First-principles data

1. amorphous GaZnO_x (Ga/Zn = 5/1), O atom (bonded to 3 Ga; 2.87 Å from the defect) at interstitial H (charge -1; as a hydroxyl; nearest metals Zn at 2.5 Å, Ga at 2.5 Å, Ga at 2.5 Å, Ga at 2.6 Å and Ga at 2.8 Å): r2SCAN (remark: such values missed their lab check; a learned potential made the glass; metals trap two of the electrons; includes a lasting rearrangement of the glass) quadrupole coupling C_Q of ¹⁷O 5.18 MHz, field-gradient asymmetry η 0.47
2. amorphous InGaO_x (In/Ga = 1/5), O atom (bonded to 3 Ga; 2.44 Å from the defect) at an O vacancy holding two H (charge +2; as one H on metal and a hydroxyl; the missing O was bonded to 3 Ga; nearest metals Ga at 1.9 Å, Ga at 1.9 Å, Ga at 3.1 Å, Ga at 3.8 Å and Ga at 3.9 Å): r2SCAN (remark: such values missed their lab check; a learned potential made the glass) quadrupole coupling C_Q of ¹⁷O 5.56 MHz, field-gradient asymmetry η 0.52
3. amorphous InGaZnO_x (In/Ga/Zn molar ratio 2/1/2), O atom (bonded to 1 In, 1 Ga and 1 Zn; 3.17 Å from the defect) at interstitial H (charge +1; as a hydroxyl; nearest metals Zn at 2.4 Å, Zn at 2.5 Å, Zn at 2.5 Å, In at 2.6 Å and In at 3.0 Å): HSE06 on r²SCAN geometries (remark: such values missed their lab check; a learned potential made the glass; includes a lasting rearrangement of the glass) quadrupole coupling C_Q of ¹⁷O -4.78 MHz
4. amorphous InGaZnO_x (In/Ga/Zn molar ratio 2/1/3), O atom (bonded to 1 In, 1 Ga and 1 Zn at 1.82 to 2.10 Å), defect-free, quenched sample 7: HSE06 on r²SCAN geometries (remark: such values missed their lab check; a learned potential made the glass) quadrupole coupling C_Q of ¹⁷O 5.21 MHz